First-principles data

PaCuSi (space group P63/mmc), (20-23) surface by r2SCAN -> specific surface energy 1.9 J/m²